compound	symmetry	functional	density of states N(E) averaged over approximately E<sub>F</sub> ± 0.2 eV [states/eV per atom]	degree of spin polarisation around E<sub>F</sub> [%]	largest atomic spin magnetic moment [μB]	orbital magnetic moment μ<sub>L</sub> of the most magnetic species [μB]
tetragonal RaFe<sub>2</sub>Bi<sub>2</sub>	I4/mmm, No. 139	GGA-PBEsol	0.533	15.52	2.503	0.123